Simulation summary

- perovskite-type SrTiO₃, (110) film at +3% biaxial strain, space group Cc, pseudocubic axes a ≤ b, single domain at 0 K and fixed strain: r²SCAN+rVV10 with PBEsol's Born charges and ε∞ (remark: this method missed its lab check; the cell is polar, so this may be a frozen ferroelectric's response; omits the quantum motion that keeps real SrTiO3 non-polar) mean static dielectric constant ε0 82.7, out-of-plane static dielectric constant 79.6, static κ along the a axis 94.4, static κ along the b axis 94.4, static εr along c 59.5
- Ir on W's site in amorphous WSi2, mean over sites: r2SCAN (remark: not checked against measurements; a learned potential made the glass; sites were chosen for an easy hop of the host's atom) binding energy to a neighboring W vacancy (positive = attractive) 0.51 eV, activation barrier for a jump into an adjacent vacant W site 1.95 eV, activation energy offset from tungsten self-diffusion by vacancy hopping (migration energy difference minus vacancy binding energy) -0.92 eV
- tetragonal YC2 in I4/mmm, averaged over orientations, single crystal with fully diffuse surfaces: RPBE + a Boltzmann size-effect model (remark: not checked against measurements; its bulk resistivity comes from a calculation that missed its lab check) thin-film resistivity at 295 K and 5 nm thickness 28.7 uOhm cm, thin-film resistivity at 295 K and 10 nm thickness 23.2 uOhm cm, thin-film resistivity at 295 K and 20 nm thickness 20.5 uOhm cm, thin-film resistivity at 295 K and 50 nm thickness 18.9 uOhm cm
- a single Cu adatom on bare TiN(100), unreacted with the surface: PBEsol (remark: the same calculation in r2SCAN+rVV10 missed its lab check) energy required to remove the adatom from the surface to vacuum as a free atom 1.92 eV
- electron-attachment-induced NCO loss from gas-phase AsCl₂(NCO) giving AsCl₂⁻: B2GP-PLYP-D3(BJ)//ωB97X-D3(BJ) (remark: not checked against measurements; a ground state's spin is unsure) 0 K thermochemical limit for the reaction 1.65 eV
- amorphous In-Ga-Zn oxide (In:Ga:Zn = 2:1:1), O atom (bonded to 3 In and 1 Zn at 1.93 to 2.49 Å), defect-free, quenched sample 2: r2SCAN (remark: such values missed their lab check; a learned potential made the glass) ¹⁷O quadrupole coupling C_Q (eQV_zz/h) 1.77 MHz, electric field gradient asymmetry parameter 0.50
- interstitial hydrogen near the interface between SiO₂ and Si(110), 5.2 Å from interface 2 in a-SiO₂, bonded to 1 O for q = +1 and to 1 Si for q = -1: HISS (remark: one site in one model; a lower state of another sort isn't counted; its depth differs with its charge; the same calculation in HSE06 missed its lab check) effective U for charge state 0 -1.14 eV
- decomposition of chemisorbed or physisorbed H₂O to surface-bound OH and H on Al/Ni-terminated NiAl(110): rev-vdW-DF2 d(O–H) at the transition state for the bond being cleaved 1.40 angstrom, abs(ν_imag) at the TS, rigid slab 933 cm-1, q_ads(TS), net Bader charge -0.56 e, ZPE correction to Ea,fwd -0.18 eV
- thermal ALD of RhSi on Si-terminated MnP-type RhSi(011) (b < a < c) using RhF₆ followed by SiH₃N(CH₃)₂, doses: 10 Pa for 2 s then 100 Pa for 10 s, with 5 s purges: a mean-field microkinetic model on RPBE//rev-vdW-DF2 (worse than guessing on published processes) (remark: this model missed its lab check; some by-products' volatility is assumed; saturation is unsure, as dense layers rebuild the surface; a dose's limit may be the assumed depth at some temperatures) lower limit of the ALD temperature window (scanned from 50 to 400 °C) 50 °C
- β-Si3N4(0001) with 6.0 NH2 and 6.0 NH per nm², band of the rock of NH2 bonded to Si (the highest in wavenumber of 3 such; one mode per cell) at the reacting site after the step N-H* + Hf(NMe2)4 → N-Hf(NMe2)3* + HNMe2, 1.5 nm² cell: rev-vdW-DF2 (remark: not checked against measurements; the product may have lower forms) IR intensity per cell with the field normal to the surface 6.5 km/mol
- alpha-aluminium oxide in R3̄c, #167, Sᵢ, at the lowest point of the migration energy curve: r2SCAN (remark: a rival form or path lies close; not checked against measurements) lowest eigenvalue of the elastic dipole tensor in charge state -2, with the Fermi level at the VBM (positive for lattice expansion) 22.4 eV, middle of the three eigenvalues of the elastic dipole P, charge state q = -2, Fermi level pinned at the VBM, P > 0 for expansion 44.4 eV, largest principal value of the elastic dipole tensor in charge state -2 with the Fermi level at the VBM (positive for lattice expansion) 56.8 eV
- a-In–Ga–Zn–O with cation ratio In:Ga:Zn = 3:1:2, Zn atom (bonded to 4 O at 1.96 to 2.08 Å), sample 3, generated by quenching, no defect introduced: LAK on r²SCAN geometries (remark: such values missed their lab check; a learned potential made the glass) ⁶⁷Zn C_Q 16.6 MHz
- the gas-phase reaction ZrCl → Zr + Cl: a collision-limit estimate on ωB97M-V//PBE0-D3(BJ) (remark: not checked against measurements; spin-orbit coupling is treated only roughly; a ground state's spin is unsure) upper-bound log10 k(p→∞) at 200 °C, with k in s⁻¹ -35.5, upper-bound log10 k(p→∞) at 300 °C, with k in s⁻¹ -26.7, upper-bound log10 k(p→∞) at 400 °C, with k in s⁻¹ -20.6
- CH3NH2 adsorbed on Si-terminated tetragonal WSi2(112): rev-vdW-DF2 d_min(N–Si), adsorbate N to surface Si 1.99 angstrom, length of the C–H bond in the adsorbed state 1.10 angstrom, length of the C–N bond in the adsorbed state 1.49 angstrom, length of the N–H bond in the adsorbed state 1.03 angstrom
- gaseous TaOCl2⁺, singlet, cation of: dichlorooxotantalum: ωB97X-D3(BJ) net atomic charge of tantalum in the Hirshfeld scheme 1.16 e, net atomic charge of oxygen in the Hirshfeld scheme -0.25 e, Hirshfeld charge q(Cl) per atom 0.04 e
- clean (010)-oriented β-Ga₂O₃ slab, reaction Ga* + 3 CH3OH(g) → Ga vacancy holding 3 H + Ga(OCH3)3(g) at a top Ga atom (originally bonded to 3 O), surface unit cell of 1.37 nm²: rev-vdW-DF2//r²SCAN+rVV10 (remark: r2SCAN+rVV10 missed its lab check on which materials etch; the surface is metastable, as it has a lower form) total reaction energy per atom removed -1.88 eV